- amorphous oxide with a metal composition of In:Ga:Zn = 2:3:1, O atom (bonded to 1 In and 2 Ga; 2.96 Å from the defect) at interstitial H (charge -1; as a hydroxyl; nearest metals Ga at 2.4 Å, Ga at 2.8 Å, Zn at 2.8 Å, In at 2.9 Å and In at 3.1 Å): r2SCAN (remark: not checked against measurements; a learned potential made the glass; it may ionize in a larger cell; metals trap two of the electrons, and in HSE06 such forms are almost never as stable as charge +1; includes a lasting rearrangement of the glass; without the cell's charged background, about 0.2 eV higher per unit of positive charge; with the core hole its sign may differ) initial-state O 1s binding-energy shift (relative to its element's mean in the defect-free film) -0.20 eV, initial-state O 1s binding-energy shift (relative to the same atom without the defect) -0.06 eV
- amorphous oxide of In and Ga in the atomic ratio 1:1, O atom (bonded to 1 In and 2 Ga; 3.54 Å from the defect) at an O vacancy holding one H (charge -1; as H on metal; the missing O was bonded to 1 In and 3 Ga; nearest metals In at 1.5 Å, Ga at 1.7 Å, Ga at 2.1 Å, Ga at 2.7 Å and Ga at 3.0 Å): r2SCAN (remark: not checked against measurements; a learned potential made the glass; metals trap two of the electrons, and in HSE06 such forms are almost never as stable as charge +1; includes a lasting rearrangement of the glass; without the cell's charged background, about 0.2 eV higher per unit of positive charge; with the core hole its sign may differ) initial-state O 1s binding-energy shift (relative to its element's mean in the defect-free film) -0.33 eV, initial-state O 1s binding-energy shift (relative to the same atom without the defect) -0.29 eV